Zn₂Ag₉Sr₃ [Immm, orthorhombic] by PET-OMAD-S (machine-learned potential) => incompressibility 60 GPa
WGe2 [I4/mmm], (101) surface, 6.1 Å film by hybrid DFT (HSE06) => calculated band-gap energy 0.00 eV
SnIn₄Se₈ [R3m, rhombohedral], iodine-for-selenium substitution (next to 3 In), 1 in 16 by hybrid DFT (HSE06) (remark: doubtful: it includes the strain energy of another functional's geometry) => substitution energy E_sub -0.02 eV
Zr₂IBr₅ [Amm2, orthorhombic], neutral iodine antisite on the bromine site (site 2 of 3), 32-atom cell by HSE06+D3(BJ) => calculated largest spacing between adjacent energy levels near the Fermi level 1.056 eV, calculated energy gap between occupied and unoccupied states 0.842 eV
In₈N₅P₃ [Pm, monoclinic], lead-for-indium substitution (site 5 of 8), 1 in 16 by DFT (r2SCAN) => unit cell dimension a 6.566 Å, unit-cell parameter b 3.789 Å, c-axis length 12.38 Å, mean dopant–neighbour distance over the 3 closest atoms 2.367 Å, per-atom volume change ΔV/V0 1.442 %
2H-CuAlO2 [P63/mmc], Se substituting for Al, 1 in 8 by DFT-PBEsol (remark: doubtful) => M_tot per cell 0.250 Bohr magnetons, largest local spin magnetic moment μ_spin 0.089 Bohr magnetons
MoCu₂Br₆, freestanding sheet by DFT (r2SCAN) => E_vac − EF 6.01 eV
Hf4AuC2S [P-6m2], neutral Kr interstitial, 32-atom cell, from the pure elements by PET-MAD-S 1.6 (machine-learned potential) => formation energy E_f 7.08 eV
CdMgGe [F-43m, cubic] by hybrid DFT (HSE06) => calculated band-gap energy 0.00 eV
Mo₂VTiN₄ [P2/m, monoclinic] by hybrid DFT (HSE06) => density of electronic states g(E) within roughly 0.4 eV on either side of the Fermi level 0.318 states/eV per atom
AlAu₆Pd₂ [C2/m, monoclinic], (110)-oriented surface, 11.6 Å film by hybrid DFT (HSE06) => calculated band-gap energy 0.00 eV
GaInNAs [Cm, monoclinic], (010)-oriented surface, 5.5 Å film by r2SCAN+rVV10 (remark: doubtful: it includes the strain energy of another functional's geometry) => γ_surf 0.64 J/m2
CuCa₂Ge₂ [C2/m, monoclinic], (010)-oriented surface, 8.6 Å film by DFT-PBEsol => E_vac − EF 3.38 eV
MoPt4 [C2/m] by r2SCAN+rVV10 => density of electronic states g(E) within roughly 0.4 eV on either side of the Fermi level 0.858 states/eV per atom
Al₃Ga₂In₂N₇ [R3m, rhombohedral], silicon-for-aluminum substitution (site 2 of 3), 11.1% Si by DFT (r2SCAN) => unit cell dimension a 3.223 Å, c-axis length 56.38 Å, mean dopant–neighbour distance over the 4 closest atoms 1.810 Å, per-atom volume change ΔV/V0 -0.207 %
Nb₄Ta₄ZrHf₃ [Cm, monoclinic] by DFT (r2SCAN) => formation energy 0.06 eV atom⁻¹